DFT results

compound  symmetry  system  method  result
C4 Si1 V16  C2/m  neutral missing vanadium atom (site 3 of 6), 42-atom cell, from the pure elements  DFT-PBEsol  formation energy E_f 2.11 eV
As2 Ga1 In3 Sb2  Amm2  -  PBE0  atomic volume 30.0 Å^3/atom
LaAuO  R-3m  (11-20) surface, 8.1 Å film  DFT-PBEsol  surface formation energy 0.73 J/m2
SnPt2Se6  -  sheet  revTPSS  electron affinity (EA) 4.23 eV
As5 In6 Sb1  P4̄m2  Zn atom occupying an In lattice site (site 3 of 3), 4.17% Zn  SOGGA  computed HOMO-LUMO energy gap ΔE_HL 0.000 eV
Ga2 S2 Te1  Cc  -  hybrid DFT (HSE06)  E_form -0.64 eV per atom
Al4 Ir1 Ni2 Pt1  I4mm  -  DFT-PBEsol  E_form -0.79 eV per atom
Ge1 Pt4 Y1(001) surface  Pmma  20.5 Å film  PET-OMAD-S (machine-learned potential)  surface formation energy 0.86 J/m2